Within r2SCAN meta-GGA, the Zr-Fe compound Zr₅Fe₂ (#15) is found to have a ΔH_f of 0.1 eV/atom.
Within r2SCAN meta-GGA, the Mg-Au-Ga compound Mg₂Au₆Ga (#136) is found to have a density of states at the Fermi level of 0.22 per eV per atom.